When the (001) face of Ag2Os2TaTi2 [No. 139] is calculated with learned potential, on a structure that it relaxed and DFT didn't, the E_ads of CO (MLIP energy and geometry, no DFT relaxation) is -0.13 eV.
We ran learned potential, on a structure that it relaxed and DFT didn't on the (110) face of pyrite-type Bi2Pt and found that its E_ads of CO (MLIP energy and geometry, no DFT relaxation) is -0.80 eV.
We ran learned potential, on a structure that it relaxed and DFT didn't on the (100) face of Cu3TlS2 [No. 12] and found that its E_ads of CO (MLIP energy and geometry, no DFT relaxation) is -0.17 eV.
When the (10-10) face of NbScN2 [No. 194] is calculated with learned potential, on a structure that it relaxed and DFT didn't, the E_ads of CO (MLIP energy and geometry, no DFT relaxation) is -1.56 eV.
When the (111) face of AlGaIr2 [No. 123] is calculated with learned potential, on a structure that it relaxed and DFT didn't, the E_ads of CO (MLIP energy and geometry, no DFT relaxation) is -1.79 eV.
We ran learned potential, on a structure that it relaxed and DFT didn't on the (001) surface of YIr2Si2 [I4/mmm] and found that its E_ads of CO (MLIP energy and geometry, no DFT relaxation) is -1.38 eV.
When the (0001) surface of Ti3Ga2N2 [P-3m1] is calculated with learned potential, on a structure that it relaxed and DFT didn't, the E_ads of CO (MLIP energy and geometry, no DFT relaxation) is -0.10 eV.
When the (001) surface of V4Pd2C3 [C2/m] is calculated with learned potential, on a structure that it relaxed and DFT didn't, the E_ads of CO (MLIP energy and geometry, no DFT relaxation) is -1.89 eV.
When the (001) face of Mn4NiO5 [No. 87] (slab: large) is calculated with learned potential, on a structure that it relaxed and DFT didn't, the E_ads of CO (MLIP energy and geometry, no DFT relaxation) is -0.49 eV.
When the (001) face of Al2ZnRu2 [No. 107] is calculated with learned potential, on a structure that it relaxed and DFT didn't, the E_ads of CO (MLIP energy and geometry, no DFT relaxation) is -1.00 eV.